When the reaction O-H* + HfI4 → O-HfI3* + HI at a full inhibitor layer of (dimethylamino)trimethylsilane (bound by SiMe3(NMe2) + H* → SiC3H9* + C2H7N; 2.8 per nm²), less one molecule per cell, on amorphous SiO2 with 4.1 OH per nm² (1.45 nm² cell, gas at 10 Pa) is calculated with transition-state theory on ωB97M-V//r²SCAN+rVV10 (remark: not checked against measurements; one patch of a glass that a learned potential made; the slab has a lower form; with estimated vibrations), the lg(r$_{net}$ / s⁻¹) per site, competing pathways excluded, T = 150 °C is 1.7, the lg(r$_{net}$ / s⁻¹) per site, competing pathways excluded, T = 250 °C is 1.1 and the lg(r$_{net}$ / s⁻¹) per site, competing pathways excluded, T = 350 °C is 0.7.
We ran transition-state theory on rev-vdW-DF2//r²SCAN+rVV10 on the reaction aniline → NHPh* + H* (by N-H scission, on the surface's metal atoms) on O-precovered Ru(0001) (θ = 0.25 ML, hcp hollows, 2×2 structure) (supercell area 1.01 nm², p$_{gas}$ = 10 Pa) (remark: this method missed its lab check on sticking probabilities; assumes that the H is carried off; with estimated vibrations) and found that its lg(r$_{net}$ / s⁻¹) per site, competing pathways excluded, T = 150 °C is -2.4, its lg(r$_{net}$ / s⁻¹) per site, competing pathways excluded, T = 250 °C is 0.2, its lg(r$_{net}$ / s⁻¹) per site, competing pathways excluded, T = 350 °C is 0.4 and its lg(r$_{net}$ / s⁻¹) per site, competing pathways excluded, T = 450 °C is 0.2.